crystal & symmetry & system & theory & near-Fermi-level density of states (DOS, window half-width ≈ 0.4 eV) [states/eV per atom] \\
\hline
Cr2Co & I4/mmm & neutral Cr-on-Co antisite, 27-atom cell & DFT (r2SCAN) & 0.887 \\
AgYMg$_{2}$ & Imm2 & - & DFT-LDA & 0.576 \\